Task: estimate the HSE06 result for ordered Hg0.2Zn0.8Se0.6S0.2Te0.2 (space group Pm) (remark: doubtful: it includes the strain energy of another functional's geometry).
Answer: HgZn4Se4Te–HgZn4S4Te mixing energy (R3m endmembers as reference) 6.122 meV atom⁻¹